First-principles data

formula	theory	remark	−log Ka at 25 °C
aqueous ionization of [Fe(OH)(H2O)5]⁺ to [Fe(OH)2(H2O)3] and H⁺ accompanied by H2O loss	r2SCAN-D4/SMD//B3LYP-D4 with no outer waters and a literature proton hydration energy	the same calculation in ωB97M-V/SMD missed its lab check; the method's mean absolute error on like measurements is 4.0 log units	10.2